{"formula": "Nd3MnBi5", "sg": "P63/mcm", "xc": "r2SCAN+rVV10", "elongation of the equilibrium shape": 1.23, "flatness of the equilibrium shape": 1, "share of the equilibrium shape on its main form of face [%]": 56, "mean surface energy of the equilibrium shape [J/m²]": 0.69, "formation energy of a 5 nm particle [eV per atom]": -0.585, "sphericity of the equilibrium shape": 0.93}
{"formula": "yttrium telluride (YTe2)", "sg": "P4/nmm", "xc": "r2SCAN+rVV10", "elongation of the equilibrium shape": 1.15, "flatness of the equilibrium shape": 1, "mean surface energy of the equilibrium shape [J/m²]": 0.474, "formation energy of a 5 nm particle [eV per atom]": -1.264, "sphericity of the equilibrium shape": 0.91}
{"formula": "VNi5Cu2 intermetallic", "sg": "I4/mmm", "xc": "DFT-r2SCAN", "elongation of the equilibrium shape": 1, "flatness of the equilibrium shape": 1.2, "mean surface energy of the equilibrium shape [J/m²]": 2.276, "formation energy of a 5 nm particle [eV per atom]": 0.107, "sphericity of the equilibrium shape": 0.94}
{"formula": "ordered Sr0.8Ca0.2O", "sg": "I4/m", "xc": "DFT-r2SCAN", "elongation of the equilibrium shape": 1, "flatness of the equilibrium shape": 1.013, "share of the equilibrium shape on its main form of face [%]": 66, "mean surface energy of the equilibrium shape [J/m²]": 0.63, "formation energy of a 5 nm particle [eV per atom]": -2.917, "sphericity of the equilibrium shape": 0.81}
{"formula": "lanthanum scandium oxide (La3ScO)", "sg": "Pm-3m", "xc": "r2SCAN+rVV10", "elongation of the equilibrium shape": 1, "flatness of the equilibrium shape": 1, "share of the equilibrium shape on its main form of face [%]": 45, "mean surface energy of the equilibrium shape [J/m²]": 1.136, "formation energy of a 5 nm particle [eV per atom]": -1.014, "sphericity of the equilibrium shape": 0.95}
{"formula": "lanthanum niobium oxide (LaNb8O14)", "sg": "Pbam", "xc": "DFT-r2SCAN", "elongation of the equilibrium shape": 1.01, "flatness of the equilibrium shape": 1.073, "share of the equilibrium shape on its main form of face [%]": 34, "mean surface energy of the equilibrium shape [J/m²]": 1.51, "formation energy of a 5 nm particle [eV per atom]": -2.634, "sphericity of the equilibrium shape": 0.94}
{"formula": "1T-ZrTe2", "sg": "P-3m1", "xc": "r2SCAN+rVV10", "elongation of the equilibrium shape": 1, "flatness of the equilibrium shape": 3.219, "share of the equilibrium shape on its main form of face [%]": 54, "mean surface energy of the equilibrium shape [J/m²]": 0.36, "formation energy of a 5 nm particle [eV per atom]": -0.947, "sphericity of the equilibrium shape": 0.75}
{"formula": "TiW7 intermetallic", "sg": "Im-3m", "xc": "DFT-r2SCAN", "elongation of the equilibrium shape": 1, "flatness of the equilibrium shape": 1, "share of the equilibrium shape on its main form of face [%]": 59, "mean surface energy of the equilibrium shape [J/m²]": 3.51, "formation energy of a 5 nm particle [eV per atom]": 0.374, "sphericity of the equilibrium shape": 0.96}
{"formula": "Nb3Ga2 intermetallic", "sg": "P4/mbm", "xc": "r2SCAN+rVV10", "elongation of the equilibrium shape": 1, "flatness of the equilibrium shape": 1, "share of the equilibrium shape on its main form of face [%]": 49, "mean surface energy of the equilibrium shape [J/m²]": 2.619, "formation energy of a 5 nm particle [eV per atom]": -0.124, "sphericity of the equilibrium shape": 0.96}
{"formula": "ScRh3Sn2 intermetallic", "sg": "P-3m1", "xc": "DFT-r2SCAN", "elongation of the equilibrium shape": 1, "flatness of the equilibrium shape": 1.142, "share of the equilibrium shape on its main form of face [%]": 49, "mean surface energy of the equilibrium shape [J/m²]": 1.02, "formation energy of a 5 nm particle [eV per atom]": -0.590, "sphericity of the equilibrium shape": 0.91}
{"formula": "yttrium carbide (YC)", "sg": "C2/m", "xc": "DFT-r2SCAN", "elongation of the equilibrium shape": 1.29, "flatness of the equilibrium shape": 1.3, "share of the equilibrium shape on its main form of face [%]": 38, "mean surface energy of the equilibrium shape [J/m²]": 0.99, "formation energy of a 5 nm particle [eV per atom]": -0.195, "sphericity of the equilibrium shape": 0.86}
{"formula": "calcium yttrium telluride (Ca2Y3Te6)", "sg": "C2/m", "xc": "r2SCAN+rVV10", "elongation of the equilibrium shape": 1.01, "flatness of the equilibrium shape": 1.01, "share of the equilibrium shape on its main form of face [%]": 61, "mean surface energy of the equilibrium shape [J/m²]": 0.524, "formation energy of a 5 nm particle [eV per atom]": -1.614, "sphericity of the equilibrium shape": 0.84}
{"formula": "gallium bismuth arsenide (Ga4BiAs3)", "sg": "P-43m", "xc": "r2SCAN+rVV10", "elongation of the equilibrium shape": 1, "flatness of the equilibrium shape": 1, "share of the equilibrium shape on its main form of face [%]": 96, "mean surface energy of the equilibrium shape [J/m²]": 0.684, "formation energy of a 5 nm particle [eV per atom]": -0.136, "sphericity of the equilibrium shape": 0.92}
{"formula": "Sc20O19", "sg": "I4/m", "xc": "DFT-r2SCAN", "elongation of the equilibrium shape": 1.04, "flatness of the equilibrium shape": 1, "share of the equilibrium shape on its main form of face [%]": 29, "mean surface energy of the equilibrium shape [J/m²]": 1.187, "formation energy of a 5 nm particle [eV per atom]": -2.940, "sphericity of the equilibrium shape": 0.94}
{"formula": "infinite-layer SrCuO2", "sg": "P4/mmm", "xc": "DFT-r2SCAN", "elongation of the equilibrium shape": 1, "flatness of the equilibrium shape": 1.25, "share of the equilibrium shape on its main form of face [%]": 41, "mean surface energy of the equilibrium shape [J/m²]": 1.114, "formation energy of a 5 nm particle [eV per atom]": -1.817, "sphericity of the equilibrium shape": 0.95}
{"formula": "Sc3Rh3SiP2", "sg": "P-62m", "xc": "DFT-r2SCAN", "elongation of the equilibrium shape": 1, "flatness of the equilibrium shape": 1.02, "share of the equilibrium shape on its main form of face [%]": 67, "mean surface energy of the equilibrium shape [J/m²]": 1.621, "formation energy of a 5 nm particle [eV per atom]": -1.194, "sphericity of the equilibrium shape": 0.94}
{"formula": "strontium silicide (SrSi)", "sg": "Immm", "xc": "r2SCAN+rVV10", "elongation of the equilibrium shape": 1.17, "flatness of the equilibrium shape": 1.211, "share of the equilibrium shape on its main form of face [%]": 46, "mean surface energy of the equilibrium shape [J/m²]": 0.71, "formation energy of a 5 nm particle [eV per atom]": -0.358, "sphericity of the equilibrium shape": 0.91}
{"formula": "palladium silicide (Pd8Si)", "sg": "I4/mmm", "xc": "r2SCAN+rVV10", "elongation of the equilibrium shape": 1, "flatness of the equilibrium shape": 1, "share of the equilibrium shape on its main form of face [%]": 39, "mean surface energy of the equilibrium shape [J/m²]": 1.81, "formation energy of a 5 nm particle [eV per atom]": 0.003, "sphericity of the equilibrium shape": 0.96}
{"formula": "hafnium nickel silicide (Hf4NiSi)", "sg": "P4/mcc", "xc": "DFT-r2SCAN", "elongation of the equilibrium shape": 1, "flatness of the equilibrium shape": 1.013, "mean surface energy of the equilibrium shape [J/m²]": 2.11, "formation energy of a 5 nm particle [eV per atom]": -0.224, "sphericity of the equilibrium shape": 0.97}
{"formula": "scandium tin antimonide (Sc2SnSb)", "sg": "Cmcm", "xc": "r2SCAN+rVV10", "elongation of the equilibrium shape": 1.03, "flatness of the equilibrium shape": 1.012, "share of the equilibrium shape on its main form of face [%]": 69, "mean surface energy of the equilibrium shape [J/m²]": 0.84, "formation energy of a 5 nm particle [eV per atom]": -0.724, "sphericity of the equilibrium shape": 0.84}
{"formula": "Sr3Ru2O7", "sg": "Cmc21", "xc": "DFT-r2SCAN", "elongation of the equilibrium shape": 1.05, "flatness of the equilibrium shape": 1.425, "share of the equilibrium shape on its main form of face [%]": 43, "mean surface energy of the equilibrium shape [J/m²]": 0.98, "formation energy of a 5 nm particle [eV per atom]": -2.120, "sphericity of the equilibrium shape": 0.86}
{"formula": "rutile MgF2", "sg": "P42/mnm", "xc": "DFT-r2SCAN", "elongation of the equilibrium shape": 1.101, "flatness of the equilibrium shape": 1, "share of the equilibrium shape on its main form of face [%]": 46, "mean surface energy of the equilibrium shape [J/m²]": 0.85, "formation energy of a 5 nm particle [eV per atom]": -3.760, "sphericity of the equilibrium shape": 0.92}
{"formula": "scandium hafnium nitride (ScHf5N4)", "sg": "C2/m", "xc": "DFT-r2SCAN", "elongation of the equilibrium shape": 1.01, "flatness of the equilibrium shape": 1.03, "share of the equilibrium shape on its main form of face [%]": 59, "mean surface energy of the equilibrium shape [J/m²]": 1.766, "formation energy of a 5 nm particle [eV per atom]": -1.369, "sphericity of the equilibrium shape": 0.84}
{"formula": "ZrSn2 intermetallic", "sg": "Fddd", "xc": "r2SCAN+rVV10", "elongation of the equilibrium shape": 1.16, "flatness of the equilibrium shape": 1.01, "share of the equilibrium shape on its main form of face [%]": 34, "mean surface energy of the equilibrium shape [J/m²]": 1.368, "formation energy of a 5 nm particle [eV per atom]": -0.254, "sphericity of the equilibrium shape": 0.96}